Calculated properties

Compound, Symmetry, System, Method, Remark, Formation energy [eV/atom], expt.
tungsten sulfoselenide, "C2/m, no. 12", ordered C2/m structure with 55% unlike-atom pairs, r2SCAN+D3(BJ), -, -0.80, -
SnAlCu₆, "P6̄m2, no. 187", -, GAM, -, -0.11, -
GaIn₇Te₃Se₅, "P3m1, no. 156", -, r2SCAN+D3(BJ), -, -0.55, -
Sn₂TaSc₃, "P3̄m1, no. 164", -, r²SCAN, -, -0.44, -
NaSeO₂F, "P2₁/m, no. 11", -, HSE, -, -1.50, -
Ga₇P₂Bi₄Sb, "R3m, no. 160", -, HSE, doubtful: it includes the strain energy of another functional's geometry, -0.11, -
SnGe12Si3, Pm, -, DFT-LDA, -, 0.03, -
NbSn2S3Te2Se, Cm, -, rev-vdW-DF2, -, -0.47, -
Al₆CoLa, "P4/mmm, no. 123", -, HSE, -, -0.36, -
Pd₆RuMn₂, "Fmmm, no. 69", -, SevenNet-0 (machine-learned potential), -, -0.04, -
RbLiCrO4, P31c, -, HSE, -, -1.89, -
Na3BiAs6Se12, P-3, -, r2SCAN+rVV10, doubtful: it includes the strain energy of another functional's geometry, -0.42, -
Al2PSb, P1, -, HSE, -, -0.44, -
Hf2CoIr2NiAl2, P-4m2, -, DFT-LDA, doubtful: it includes the strain energy of another functional's geometry, -0.78, -
SrCoAl2, P21/m, -, r²SCAN, -, -0.25, -
kesterite-type CZTSe, -, -, optB86b-vdW, doubtful: it includes the strain energy of another functional's geometry, -0.37, "formation enthalpy = -391.91 kJ/mol (298 K, calorimetry from elements)"